Q: What does PBEsol on HSE06 geometries give for Si_La in hexagonal lanthanum(III) oxide (charge 0, spin 1/2, about Cs symmetry, nucleus: La with 7 O at 2.37 to 2.84 Å, 3.92 Å from the atom with the most spin) (remark: hardly checked against measurements for such a metal; this charge is never the stable one; probably depends on the cell's size; the orbital term is left out, and may be large; the isotropic part lacks core polarization)?
A: The A_iso(¹³⁹La) is -2.64 MHz and the axial component T of the ¹³⁹La A-tensor (A∥ = a_iso + 2T) is 3.24 MHz.